First-principles data

Compound, Case, Theory, Remark, "Solute energy at the most stable free-surface site on either side of the fracture, relative to substitutional solution in bulk Mo (negative = segregates) [eV]"
Ni at the Σ11 symmetric tilt grain boundary of bcc Mo with boundary plane (332) and tilt axis [1-10], solute concentration at the boundary of 1 atom/0.93 nm², r²SCAN, not checked against measurements, -1.31